First-principles data

| Compound | Symmetry | System | Functional | Result | observed |
|---|---|---|---|---|---|
| KPO₃ | Pnma, #62 | - | HSE06 | calculated least direct gap 6.80 eV | - |
| AlIn₄AgSe₈ | P4̄2m, #111 | - | r2SCAN+rVV10 | energy of formation -0.68 eV/atom | - |
| calcite CaCO₃ | - | - | r2SCAN+rVV10 | density 2.75 g/cm³; energy above competing phases 9 meV/atom; cohesive energy 6.17 eV/atom | density 2.71 g/cm³ (calcite, at STP), cohesive energy 2849.3 kJ/mol (298.15 K, enthalpy of atomisation at 298 K) |
| GaZr₂C | P6₃/mmc, #194 | dilute Cu solute | r²SCAN | heat of solution of Cu 0.77 eV; heat of solution of Cu at saturation 0.85 eV; change of volume by one atom of Cu -0.5 Å³; excess of the heat at saturation over that from the element 0.09 eV | - |